Calculated properties

## monoclinic Pd₈TeSe (C2)
PBEsol results
DOS near EF (about ±0.2 eV): 0.691 states/eV per atom

## hexagonal Co₄RuNi (P6̄m2)
PBEsol+SOC results
DOS near EF (about ±0.2 eV): 1.008 states/eV per atom
highest spin magnetic moment among all atomic sites: 1.656 μB
maximum absolute site-resolved orbital moment m_orb: 0.076 μB

## Dy2O2Se (P-3m1)
HSE06 results
DOS near EF (about ±0.2 eV): 1.142 states/eV per atom
spin polarization ratio near the Fermi energy: -100 %
highest spin magnetic moment among all atomic sites: 4.898 μB
measured: ordered moment 9 μB (for Dy, 1.5 K)

## CdAg3 (Pm-3m)
MS-PBEl results
DOS near EF (about ±0.2 eV): 0.265 states/eV per atom
average band velocity magnitude at EF: 12.99 10⁵ m/s

## orthorhombic Ti₂Ni₃ (Cmcm)
BEEF-vdW results
DOS near EF (about ±0.2 eV): 0.759 states/eV per atom

## tetragonal Fe₃Ir (P4/mmm), +3.6% biaxial strain parallel to (001)
HSE06 results
DOS near EF (about ±0.2 eV): 0.235 states/eV per atom
spin polarization ratio near the Fermi energy: -13.92 %
highest spin magnetic moment among all atomic sites: 3.244 μB

## YPb3 (Pm-3m)
SCAN results
remark: doubtful
DOS near EF (about ±0.2 eV): 0.487 states/eV per atom
average band velocity magnitude at EF: 6.548 10⁵ m/s

## rhombohedral CaPtGe₂ (R3̄m), lattice fixed to that of BaPtGe₂
r2SCAN+rVV10 results
DOS near EF (about ±0.2 eV): 0.309 states/eV per atom
average band velocity magnitude at EF: 7.444 10⁵ m/s

## trigonal HfZr₃Sb₂P₂ (P3m1), (101̄0) biaxial strain, ε∥ = -1.5%, ε⊥ = 0
PBEsol results
DOS near EF (about ±0.2 eV): 0.224 states/eV per atom
total energy per atom referenced to zero strain: 8.753 meV/atom
⟨σ∥⟩ (tension positive): -4.770 GPa

## rhombohedral Zr₄NbCN₄ (R3m), (0001) biaxial strain, ε∥ = +3.6%, ε⊥ = 0
BEEF-vdW results
remark: doubtful: the k-mesh, or the interpolation on it, may be too coarse
DOS near EF (about ±0.2 eV): 0.368 states/eV per atom

## orthorhombic C₃Si (Imm2)
OFR2 results
DOS near EF (about ±0.2 eV): 0.163 states/eV per atom

## orthorhombic FeCo₃Ge (Cmcm)
PBEsol results
DOS near EF (about ±0.2 eV): 0.711 states/eV per atom
spin polarization ratio near the Fermi energy: -32.90 %
G_VRH: 89.66 GPa
modulus of elasticity (Hill average): 236.8 GPa
highest spin magnetic moment among all atomic sites: 2.691 μB
Poisson's ratio (Hill): 0.320

## body-centered cubic metallic silver, at p = 2.5 GPa
PBEsol results
DOS near EF (about ±0.2 eV): 0.275 states/eV per atom
average band velocity magnitude at EF: 13.85 10⁵ m/s

## Y2ReRu2 (Immm)
r2SCAN+rVV10 results
DOS near EF (about ±0.2 eV): 0.578 states/eV per atom

## tetragonal TiCo₂P₂ (I4/mmm)
r2SCAN results
DOS near EF (about ±0.2 eV): 0.446 states/eV per atom
spin polarization ratio near the Fermi energy: 5.36 %
highest spin magnetic moment among all atomic sites: 0.626 μB

## monoclinic PdNb₂S₆ (C2/m), +2.4% biaxial strain parallel to (010)
LDA results
DOS near EF (about ±0.2 eV): 0.173 states/eV per atom

## hexagonal CaCo₅ (P6/mmm)
MGGAC results
remark: doubtful: the cells may be in different spin or electronic states, so their differences needn't come from the stated change
DOS near EF (about ±0.2 eV): 0.804 states/eV per atom
spin polarization ratio near the Fermi energy: -72.76 %
highest spin magnetic moment among all atomic sites: 1.900 μB

## C40 tantalum disilicide
mTASK results
DOS near EF (about ±0.2 eV): 0.303 states/eV per atom

## tetragonal V₃NbRu₂ (P4/mmm), lattice fixed to that of V₃NbFe₂
r2SCAN results
DOS near EF (about ±0.2 eV): 1.035 states/eV per atom

## tetragonal Sc₄ZnCdGa₂ (P4/mmm)
PBEsol results
DOS near EF (about ±0.2 eV): 0.706 states/eV per atom

## orthorhombic La₂NiAgGe₄ (Amm2)
mBEEF results
DOS near EF (about ±0.2 eV): 0.334 states/eV per atom

## trigonal Au₇Zn₂ (P3̄1m)
LDA results
DOS near EF (about ±0.2 eV): 0.248 states/eV per atom

## orthorhombic Cr₃B₄ (Immm), uniaxial strain ε = -2.4% along [001]
v2-sregTM results
DOS near EF (about ±0.2 eV): 0.667 states/eV per atom

## orthorhombic Pt₆GeSi₂ (Fmmm)
PBEsol results
DOS near EF (about ±0.2 eV): 0.258 states/eV per atom

## tetragonal CoSn₄ (P4/nbm), (001) biaxial strain, ε∥ = +1%, ε⊥ = 0
HISS results
remark: doubtful: the cells may differ in a second way, such as a distortion that only some of them made, so their differences needn't come from the stated change
DOS near EF (about ±0.2 eV): 0.230 states/eV per atom
total energy per atom referenced to zero strain: 0.193 meV/atom
⟨σ∥⟩ (tension positive): 2.224 GPa

## orthorhombic IrCuAl₂ (Cmme), at p = 6 GPa
HSE12s+SOC results
DOS near EF (about ±0.2 eV): 0.050 states/eV per atom

## hexagonal BaAu₃Ni₂ (P6/mmm)
AM05 results
DOS near EF (about ±0.2 eV): 0.599 states/eV per atom

## tetragonal CuAuSn (I4/mmm), uniaxial strain ε = +1.2% along [100]
r2SCAN+SOC results
DOS near EF (about ±0.2 eV): 0.290 states/eV per atom

## orthorhombic FeCoSe₃ (Cmc2₁)
LDA results
DOS near EF (about ±0.2 eV): 0.511 states/eV per atom

## cubic Mo (molybdenum) (Fm3̄m)
r2SCAN results
DOS near EF (about ±0.2 eV): 1.200 states/eV per atom
average band velocity magnitude at EF: 5.560 10⁵ m/s

## TaAg (P4/nmm), on the lattice of TaPd
WC results
DOS near EF (about ±0.2 eV): 0.859 states/eV per atom
average band velocity magnitude at EF: 3.892 10⁵ m/s

## monoclinic Pd₃Ni₂ (C2/c), moments aligned ferromagnetically
r2SCAN results
DOS near EF (about ±0.2 eV): 0.886 states/eV per atom
spin polarization ratio near the Fermi energy: -73.13 %
highest spin magnetic moment among all atomic sites: 1.057 μB